Calculated properties

[RPBE//rev-vdW-DF2] reaction Rh(acac)(cod)* → Rh(cyclo[CH2CH2CHCHCH2CHCHCH])(acac)* + H* on Rh(211) precovered with 1.1 acac per nm², 1.78 nm² cell, acac: acetylacetonate, cod: 1,5-cyclooctadiene (remark: the clean surface was searched harder than the layer): difference in gas-referenced transition-state energy between the covered and clean surfaces (covered − clean) = 0.62 eV
[HSE06 on r²SCAN geometries] a-GaZnO (Ga:Zn = 2:1), O atom (bonded to 2 Ga and 2 Zn; 2.76 Å from the defect) at an O vacancy (charge 0; the missing O was bonded to 2 Ga and 1 Zn; nearest metals Ga at 1.4 Å, Ga at 1.6 Å, Zn at 2.4 Å, Ga at 3.1 Å and Ga at 3.3 Å) (remark: such values missed their lab check; a learned potential made the glass): ¹⁷O C_Q = 2.54 MHz
[r²SCAN on r²SCAN+rVV10 geometries] monoclinic HfO₂(1̄11) hydroxylated to 2.3 bridged and 2.3 terminal OH groups/nm², Cl atom (in Cl4W; bonded to W) of the adsorbed product of the step O-H* + WCl5 → O-WCl4* + HCl, coverage 0.76 × 10¹⁴ cm⁻² (remark: the product may have lower forms): ground-state Bader charge of Cl = -0.53 e, Bader charge on core-ionised Cl, counting the hole's positive charge = 0.10 e, adsorbate's uptake of Bader electrons in response to core ionisation (overstates the charge transfer) = 0.30
[r²SCAN] interstitial O in non-crystalline In-Ga oxide of metal ratio In:Ga = 1:2 (remark: a learned potential made the glass; not checked against measurements; it may sooner change its charge at some sites; a lower hop is often missed): standard deviation over sites of the lowest single-hop barrier (charge -2, the spare oxide ion moves on) = 0.29 eV
[G0W0@ωB97X-D3(BJ)//ωB97X-D3(BJ)] gaseous Ti(C5Me5)(OMe), name: methoxo(pentamethylcyclopentadienyl)titanium (remark: not checked against measurements): binding energy of the occupied level numbered 7 from the HOMO, degenerate sets counted once = 12.5 eV, binding energy of the occupied level numbered 8 from the HOMO, degenerate sets counted once = 13.3 eV, binding energy of the occupied level numbered 9 from the HOMO, degenerate sets counted once = 13.9 eV, binding energy of the occupied level numbered 10 from the HOMO, degenerate sets counted once = 14.4 eV, binding energy of the occupied level numbered 11 from the HOMO, degenerate sets counted once = 14.4 eV, binding energy of the occupied level numbered 12 from the HOMO, degenerate sets counted once = 14.5 eV
[BEEF-vdW on rev-vdW-DF2 geometries] unfunctionalized RuAl(110), ordered monolayer of the alcohol C10H5F17O (R-OH → RO* + ½ H2, R = 1H,1H,2H,2H-perfluorodecyl), 2-molecule cell, 2.28 molecules/nm² (remark: not checked against measurements; r2SCAN+rVV10's magnetism here may be an artefact): average reaction energy per adsorbate (uncoated surface and gas as reference, negative = favourable) = -1.55 eV, work function of the bare surface = 4.92 eV
[harmonic transition-state theory on RPBE//rev-vdW-DF2] reaction Ru(cymene)(chd)* → Ru(cyclo[CH2CHCHCHCHCH])(cymene)* + H* on Ru(0001) precovered with 7.5 O per nm², 1.59 nm² cell, chd: 1,3-cyclohexadiene, cymene: p-cymene (remark: includes a transfer of charge that depends on the cell, and is probably overstated; may be too fast, as any rise to the separated fragments isn't counted): 200 °C forward rate constant, log10(k/s⁻¹) = 0.5, 300 °C forward rate constant, log10(k/s⁻¹) = 2.6, 400 °C forward rate constant, log10(k/s⁻¹) = 4.1
[LAK on r²SCAN geometries] amorphous Ga-Zn oxide (Ga:Zn = 1:1), Ga atom (bonded to 4 O; 3.20 Å from the defect) at an O vacancy with one H 2.8 Å away (charge -1; as H on metal; the missing O was bonded to 2 Ga and 1 Zn; the metals nearest to the vacant site are Ga at 1.5 Å, Zn at 1.9 Å, Ga at 2.1 Å, Zn at 3.3 Å and Ga at 3.4 Å) (remark: such values missed their lab check; a learned potential made the glass; metals trap two of the electrons): ⁷¹Ga quadrupole coupling C_Q (eQV_zz/h) = -18.2 MHz
[r²SCAN] a-InGaO (In:Ga = 1:5), O atom (bonded to 3 Ga; 3.62 Å from the defect) at interstitial H (charge -1; as a hydroxyl; nearest metals Ga at 2.4 Å, Ga at 2.7 Å, In at 2.7 Å, Ga at 2.8 Å and In at 3.2 Å) (remark: such values missed their lab check; a learned potential made the glass; it may ionize in a larger cell; metals trap two of the electrons, and in HSE06 such forms are almost never as stable as charge +1): ¹⁷O C_Q = 5.26 MHz, asymmetry η_Q of the quadrupole coupling tensor = 0.26
[r²SCAN molecular dynamics] β-Si₃N₄(0001) with 6.0 Cl per nm² alongside 6.0 NH per nm², recoil ejection of SiCl from the surface, 1.50 nm² cell, 0 K, one simulation of a 33.22 eV kick along the outward normal to the whole SiCl unit, which is anchored by 3 Si-N bonds and whose Si sits 1.80 Å below the top atom: potential energy change at 43.42 fs = 15.00 eV, potential energy change at 50.99 fs = 16.43 eV, potential energy change at 58.83 fs = 17.49 eV, potential energy change at 101.38 fs = 17.84 eV, potential energy change at 119.38 fs = 17.89 eV
[LAK ΔSCF on r²SCAN geometries] amorphous In-Ga-Zn oxide (In:Ga:Zn = 3:1:1), Zn atom (neighbours O at 2.11, 2.14, 2.15, 2.23 and 2.26 Å; H at 1.80 Å; nearest metal Zn at 3.10 Å; 1.8 Å from the defect) at an O vacancy holding one H (charge -1; as H on metal; the missing O was bonded to 2 In, 1 Ga and 1 Zn; nearest metals Zn at 2.0 Å, Ga at 2.1 Å, In at 2.3 Å, In at 2.5 Å and In at 3.2 Å) (remark: not checked against measurements; a learned potential made the glass; it may ionize in a larger cell; metals trap two of the electrons, and in HSE06 such forms are almost never as stable as charge +1; without the cell's charged background, about 0.2 eV higher per unit of positive charge): zinc 2p core-level binding energy minus its mean value in the film without defects = 0.01 eV
[r²SCAN] amorphous multicomponent oxide with In, Ga and Zn cations in a mole ratio of 2:3:1, O atom (bonded to 3 In; to 3 In and 1 Ga without the defect; 2.78 Å from the defect) at an O vacancy (charge +2; the missing O was bonded to 1 In and 2 Ga; nearest metals Ga at 1.9 Å, In at 2.0 Å, Ga at 2.2 Å, In at 2.9 Å and Ga at 3.6 Å) (remark: not checked against measurements; a learned potential made the glass; includes a lasting rearrangement of the glass; without the cell's charged background, about 0.2 eV higher per unit of positive charge; with the core hole its sign may differ): O 1s BE shift (initial state only) vs. mean O BE of the defect-free film = -0.10 eV, initial-state contribution to the O 1s binding energy shift, referenced to the same atom with no defect present = -0.12 eV